First-principles data

An H atom (of a hydroxyl; nearest O at 1.003 and 1.61 Å; its O has Ga at 1.85 Å (which has 5 O), Ga at 2.01 Å (6 O)) at interstitial H (charge -1; as a hydroxyl; nearest metals Ga at 2.4 Å, Ga at 2.5 Å, Ga at 2.7 Å, Ga at 3.3 Å and Ga at 3.3 Å) in amorphous Ga2O3 was studied in HSE06 on r2SCAN geometries (remark: such values missed their lab check, which had only other elements; a learned potential made the glass; metals trap two of the electrons; includes a lasting rearrangement of the glass), where its quadrupole coupling C_Q of ²H equals 0.180 MHz and its field-gradient asymmetry η equals 0.13.
An H atom (neighbours Ga at 1.60 Å (which has 3 O), Zn at 1.77 Å (3 O); nearest O at 2.78 and 2.79 Å) at an O vacancy holding two H (charge +2; as one H on metal and a hydroxyl; the missing O was bonded to 2 Ga and 1 Zn; nearest metals Ga at 1.5 Å, Zn at 2.4 Å, Ga at 2.5 Å, Zn at 3.1 Å and Zn at 3.3 Å) in amorphous gallium zinc oxide with an atomic Ga:Zn ratio of 1:1 was studied in LAK on r2SCAN geometries (remark: such values missed their lab check, which had only other elements; a learned potential made the glass), where its quadrupole coupling C_Q of ²H equals 0.080 MHz and its field-gradient asymmetry η equals 0.29.
Within LAK on r2SCAN geometries, an H atom (of a hydroxyl; nearest O at 0.988 and 2.84 Å; its O has Zn at 2.01 Å (which has 4 O), Zn at 2.09 Å (4 O), In at 2.24 Å (5 O); H at 1.50 Å) at two interstitial H from a split H2 (charge 0; as one H on metal and a hydroxyl; the metals nearest to either H are Zn at 1.6 Å, Zn at 2.4 Å, Zn at 2.5 Å, In at 2.6 Å and In at 2.7 Å) in amorphous indium zinc oxide with an atomic In:Zn ratio of 1:5 (remark: such values missed their lab check, which had only other elements; a learned potential made the glass; includes a lasting rearrangement of the glass) is found to have a quadrupole coupling C_Q of ²H of 0.226 MHz and a field-gradient asymmetry η of 0.01.
An H atom (neighbours Zn at 1.64 Å (which has 3 O), Zn at 1.79 Å (4 O); nearest O at 2.77 and 2.79 Å) at interstitial H (charge -1; as H on metal; nearest metals Zn at 1.6 Å, Zn at 1.8 Å, Zn at 3.0 Å, Zn at 3.6 Å and Ga at 3.7 Å) in amorphous phase of In-Ga-Zn-O with 3:1:2 cation stoichiometry was studied in HSE06 on r2SCAN geometries (remark: such values missed their lab check, which had only other elements; a learned potential made the glass; usually not the lowest form at this charge; includes a lasting rearrangement of the glass), where its quadrupole coupling C_Q of ²H equals 0.063 MHz and its field-gradient asymmetry η equals 0.29.
Within LAK on r2SCAN geometries, an H atom (of a hydroxyl; nearest O at 1.008 and 1.65 Å; its O has Zn at 1.98 Å (which has 4 O), Zn at 2.02 Å (4 O), Zn at 2.03 Å (4 O)) at interstitial H (charge +1; as a hydroxyl; nearest metals Zn at 2.4 Å, Zn at 2.5 Å, Zn at 2.5 Å, Zn at 2.6 Å and Zn at 2.6 Å) in amorphous gallium zinc oxide with an atomic Ga:Zn ratio of 1:5 (remark: such values missed their lab check, which had only other elements; a learned potential made the glass) is found to have a quadrupole coupling C_Q of ²H of 0.172 MHz and a field-gradient asymmetry η of 0.03.
Within LAK on r2SCAN geometries, an H atom (neighbours Ga at 1.67 Å (which has 3 O), In at 1.84 Å (4 O); nearest O at 2.38 and 2.45 Å) at interstitial H (charge -1; as H on metal; nearest metals Ga at 1.7 Å, In at 1.8 Å, Ga at 2.7 Å, In at 3.1 Å and Ga at 3.3 Å) in amorphous In-Ga oxide (In:Ga = 1:1) (remark: such values missed their lab check, which had only other elements; a learned potential made the glass; usually not the lowest form at this charge; includes a lasting rearrangement of the glass) is found to have a quadrupole coupling C_Q of ²H of 0.091 MHz and a field-gradient asymmetry η of 0.18.
Within r2SCAN, an H atom (of a hydroxyl; nearest O at 0.973 and 2.00 Å; its O has In at 2.26 Å (which has 6 O), In at 2.32 Å (6 O)) at interstitial H (charge +1; as a hydroxyl; nearest metals In at 2.5 Å, Ga at 2.6 Å, In at 2.6 Å, Ga at 2.8 Å and In at 2.8 Å) in amorphous indium gallium oxide with an atomic In:Ga ratio of 2:1 (remark: such values missed their lab check, which had only other elements; a learned potential made the glass) is found to have a quadrupole coupling C_Q of ²H of 0.269 MHz and a field-gradient asymmetry η of 0.04.
Within LAK on r2SCAN geometries, an H atom (of a hydroxyl; nearest O at 0.997 and 1.57 Å; its O has Ga at 1.88 Å (which has 4 O), Ga at 1.91 Å (5 O)) at interstitial H (charge +1; as a hydroxyl; nearest metals Ga at 2.5 Å, Ga at 2.6 Å, Ga at 2.6 Å, Ga at 2.7 Å and Ga at 3.3 Å) in amorphous gallium zinc oxide with an atomic Ga:Zn ratio of 5:1 (remark: such values missed their lab check, which had only other elements; a learned potential made the glass; includes a lasting rearrangement of the glass) is found to have a quadrupole coupling C_Q of ²H of 0.193 MHz and a field-gradient asymmetry η of 0.05.
An H atom (neighbours Ga at 1.59 Å (which has 4 O), Ga at 1.87 Å (4 O); nearest O at 2.28 and 2.57 Å) at an O vacancy holding one H (charge +1; as H on metal; the missing O was bonded to 3 Ga; nearest metals Ga at 1.8 Å, Ga at 2.0 Å, Ga at 2.1 Å, Ga at 3.1 Å and Ga at 3.6 Å) in amorphous indium gallium oxide with an atomic In:Ga ratio of 1:5 was studied in LAK on r2SCAN geometries (remark: such values missed their lab check, which had only other elements; a learned potential made the glass), where its quadrupole coupling C_Q of ²H equals 0.093 MHz and its field-gradient asymmetry η equals 0.14.
Within LAK on r2SCAN geometries, an H atom (neighbours Ga at 1.59 Å (which has 3 O), Zn at 1.92 Å (4 O); nearest O at 2.52 and 2.72 Å) at an O vacancy holding two H (charge +2; as one H on metal and a hydroxyl; the missing O was bonded to 2 Ga and 1 Zn; nearest metals Ga at 1.7 Å, Zn at 2.0 Å, Ga at 2.5 Å, Zn at 2.9 Å and Ga at 3.1 Å) in amorphous gallium zinc oxide with an atomic Ga:Zn ratio of 2:1 (remark: such values missed their lab check, which had only other elements; a learned potential made the glass; includes a lasting rearrangement of the glass) is found to have a quadrupole coupling C_Q of ²H of 0.076 MHz and a field-gradient asymmetry η of 0.28.
Within HSE06 on r2SCAN geometries, an H atom (of a hydroxyl; nearest O at 0.974 and 2.15 Å; its O has Zn at 1.97 Å (which has 4 O), In at 2.10 Å (5 O)) at an O vacancy holding two H (charge +2; as one H on metal and a hydroxyl; the missing O was bonded to 3 In and 1 Zn; nearest metals Zn at 1.9 Å, In at 2.1 Å, In at 2.2 Å, Ga at 3.7 Å and In at 3.8 Å) in amorphous phase of In-Ga-Zn-O with 2:1:2 cation stoichiometry (remark: such values missed their lab check, which had only other elements; a learned potential made the glass) is found to have a quadrupole coupling C_Q of ²H of 0.275 MHz and a field-gradient asymmetry η of 0.07.
An H atom (neighbours Zn at 1.72 Å (which has 3 O), In at 2.02 Å (5 O); nearest O at 2.49 and 2.64 Å) at an O vacancy with one H 4.3 Å away (charge -1; as H on metal; the missing O was bonded to 2 In and 2 Zn; the metals nearest to the vacant site are In at 1.7 Å, Zn at 1.9 Å, Zn at 2.0 Å, Zn at 2.6 Å and Zn at 3.3 Å) in amorphous phase of In-Ga-Zn-O with 1:1:2 cation stoichiometry was studied in r2SCAN (remark: such values missed their lab check, which had only other elements; a learned potential made the glass; it may ionize in a larger cell; metals trap two of the electrons, and in HSE06 such forms are almost never as stable as charge +1; includes a lasting rearrangement of the glass), where its quadrupole coupling C_Q of ²H equals 0.056 MHz and its field-gradient asymmetry η equals 0.14.
Within r2SCAN, an H atom (neighbours Zn at 1.64 Å (which has 3 O), Zn at 1.69 Å (3 O); nearest O at 2.87 and 2.89 Å) at an O vacancy holding one H (charge +1; as H on metal; the missing O was bonded to 4 Zn; nearest metals Zn at 1.8 Å, Zn at 2.1 Å, Zn at 2.7 Å, Zn at 2.8 Å and Ga at 3.5 Å) in amorphous phase of In-Ga-Zn-O with 1:3:6 cation stoichiometry (remark: such values missed their lab check, which had only other elements; a learned potential made the glass) is found to have a quadrupole coupling C_Q of ²H of 0.065 MHz and a field-gradient asymmetry η of 0.44.
An H atom (neighbours Zn at 1.68 Å (which has 3 O), In at 1.86 Å (6 O), Zn at 2.24 Å (4 O); nearest O at 2.40 and 2.41 Å) at interstitial H (charge -1; as H on metal; nearest metals Zn at 1.7 Å, In at 1.9 Å, Zn at 2.2 Å, In at 2.5 Å and Zn at 2.9 Å) in amorphous In-Zn oxide (In:Zn = 1:3) was studied in HSE06 on r2SCAN geometries (remark: such values missed their lab check, which had only other elements; a learned potential made the glass; usually not the lowest form at this charge), where its quadrupole coupling C_Q of ²H equals 0.051 MHz and its field-gradient asymmetry η equals 0.62.
Within HSE06 on r2SCAN geometries, an H atom (neighbours Zn at 1.64 Å (which has 3 O), Ga at 1.86 Å (4 O); nearest O at 2.41 and 2.54 Å) at interstitial H (charge -1; as H on metal; nearest metals Zn at 1.6 Å, Ga at 1.9 Å, Ga at 3.0 Å, Ga at 3.1 Å and Ga at 3.2 Å) in amorphous phase of In-Ga-Zn-O with 1:2:1 cation stoichiometry (remark: such values missed their lab check, which had only other elements; a learned potential made the glass; usually not the lowest form at this charge) is found to have a quadrupole coupling C_Q of ²H of 0.063 MHz and a field-gradient asymmetry η of 0.33.
Within HSE06 on r2SCAN geometries, an H atom (neighbours Ga at 1.70 Å (which has 4 O), In at 2.00 Å (5 O); nearest O at 2.35 and 2.40 Å) at an O vacancy with one H 2.7 Å away (charge -1; as H on metal; the missing O was bonded to 1 In and 2 Ga; the metals nearest to the vacant site are Ga at 0.8 Å, In at 2.3 Å, Ga at 2.8 Å, Ga at 3.2 Å and Ga at 3.5 Å) in amorphous indium gallium oxide with an atomic In:Ga ratio of 1:2 (remark: such values missed their lab check, which had only other elements; a learned potential made the glass; metals trap two of the electrons, and in HSE06 such forms are almost never as stable as charge +1) is found to have a quadrupole coupling C_Q of ²H of 0.042 MHz and a field-gradient asymmetry η of 0.53.
Within HSE06 on r2SCAN geometries, an H atom (of a hydroxyl; nearest O at 0.986 and 1.79 Å; its O has In at 2.17 Å (which has 6 O), In at 2.23 Å (6 O)) at interstitial H (charge -1; as a hydroxyl; nearest metals Zn at 2.5 Å, In at 2.6 Å, In at 2.6 Å, Zn at 2.7 Å and In at 2.9 Å) in amorphous indium zinc oxide with an atomic In:Zn ratio of 2:1 (remark: such values missed their lab check, which had only other elements; a learned potential made the glass; it may ionize in a larger cell; metals trap two of the electrons, and in HSE06 such forms are almost never as stable as charge +1; includes a lasting rearrangement of the glass) is found to have a quadrupole coupling C_Q of ²H of 0.230 MHz and a field-gradient asymmetry η of 0.04.
An H atom (of a hydroxyl; nearest O at 1.008 and 1.58 Å; its O has Ga at 1.91 Å (which has 4 O), Zn at 1.96 Å (3 O), Zn at 2.18 Å (5 O)) at an O vacancy holding two H (charge +2; as one H on metal and a hydroxyl; the missing O was bonded to 1 Ga and 3 Zn; nearest metals Zn at 1.7 Å, Zn at 2.0 Å, Zn at 2.9 Å, Ga at 3.0 Å and Zn at 3.1 Å) in amorphous gallium zinc oxide with an atomic Ga:Zn ratio of 1:2 was studied in LAK on r2SCAN geometries (remark: such values missed their lab check, which had only other elements; a learned potential made the glass; includes a lasting rearrangement of the glass), where its quadrupole coupling C_Q of ²H equals 0.173 MHz and its field-gradient asymmetry η equals 0.07.
Within r2SCAN, an H atom (neighbours In at 1.79 Å (which has 5 O), Zn at 1.84 Å (3 O); nearest O at 2.46 and 2.52 Å) at an O vacancy with one H 3.0 Å away (charge -1; as H on metal; the missing O was bonded to 1 Ga and 2 Zn; the metals nearest to the vacant site are Ga at 1.6 Å, Zn at 1.7 Å, Zn at 2.0 Å, Zn at 3.0 Å and Zn at 3.2 Å) in amorphous In-Ga-Zn oxide (In:Ga:Zn = 5:1:3) (remark: such values missed their lab check, which had only other elements; a learned potential made the glass; it may ionize in a larger cell; metals trap two of the electrons, and in HSE06 such forms are almost never as stable as charge +1) is found to have a quadrupole coupling C_Q of ²H of 0.045 MHz and a field-gradient asymmetry η of 0.60.
Within HSE06 on r2SCAN geometries, an H atom (of a hydroxyl; nearest O at 0.964 and 2.33 Å; its O has Ga at 1.87 Å (which has 5 O), Ga at 1.98 Å (5 O)) at interstitial H (charge +1; as a hydroxyl; nearest metals Ga at 2.5 Å, Ga at 2.5 Å, Ga at 2.8 Å, Ga at 2.8 Å and In at 3.0 Å) in amorphous In-Ga-Zn oxide (In:Ga:Zn = 1:4:1) (remark: such values missed their lab check, which had only other elements; a learned potential made the glass) is found to have a quadrupole coupling C_Q of ²H of 0.305 MHz and a field-gradient asymmetry η of 0.04.
An H atom (neighbours Ga at 1.60 Å (which has 3 O), Zn at 1.82 Å (3 O); nearest O at 2.54 and 2.64 Å) at an O vacancy with one H 2.2 Å away (charge -1; as H on metal; the missing O was bonded to 3 Ga; the metals nearest to the vacant site are Ga at 1.6 Å, Ga at 1.6 Å, Ga at 2.5 Å, Ga at 3.2 Å and Ga at 3.3 Å) in amorphous phase of In-Ga-Zn-O with 1:3:2 cation stoichiometry was studied in LAK on r2SCAN geometries (remark: such values missed their lab check, which had only other elements; a learned potential made the glass; metals trap two of the electrons, and in HSE06 such forms are almost never as stable as charge +1), where its quadrupole coupling C_Q of ²H equals 0.074 MHz and its field-gradient asymmetry η equals 0.32.
Within HSE06 on r2SCAN geometries, an H atom (neighbours In at 1.78 Å (which has 5 O), In at 2.10 Å (4 O); nearest O at 2.66 and 2.69 Å; H at 2.16 Å) at an O vacancy holding two H (charge 0; as two H on metals; the missing O was bonded to 3 In; nearest metals In at 2.1 Å, In at 2.2 Å, In at 2.2 Å, In at 3.0 Å and In at 3.4 Å) in amorphous phase of In-Ga-Zn-O with 4:1:1 cation stoichiometry (remark: such values missed their lab check, which had only other elements; a learned potential made the glass) is found to have a quadrupole coupling C_Q of ²H of 0.074 MHz and a field-gradient asymmetry η of 0.07.
Within r2SCAN, an H atom (neighbours Ga at 1.66 Å (which has 4 O), In at 2.38 Å (5 O); nearest O at 2.56 and 2.57 Å) at an O vacancy holding one H (charge +1; as H on metal; the missing O was bonded to 1 In, 2 Ga and 1 Zn; nearest metals Ga at 2.0 Å, Zn at 2.1 Å, In at 2.3 Å, Ga at 2.4 Å and Ga at 3.4 Å) in amorphous phase of In-Ga-Zn-O with 2:3:1 cation stoichiometry (remark: such values missed their lab check, which had only other elements; a learned potential made the glass; includes a lasting rearrangement of the glass) is found to have a quadrupole coupling C_Q of ²H of 0.061 MHz and a field-gradient asymmetry η of 0.13.
An H atom (neighbours In at 1.88 Å (which has 4 O), In at 2.04 Å (5 O); nearest O at 2.52 and 2.69 Å) at an O vacancy holding two H (charge +2; as one H on metal and a hydroxyl; the missing O was bonded to 3 In; nearest metals In at 2.2 Å, In at 2.3 Å, In at 2.4 Å, In at 3.2 Å and In at 3.2 Å) in glassy In2O3 was studied in r2SCAN (remark: such values missed their lab check, which had only other elements; a learned potential made the glass), where its quadrupole coupling C_Q of ²H equals 0.046 MHz and its field-gradient asymmetry η equals 0.32.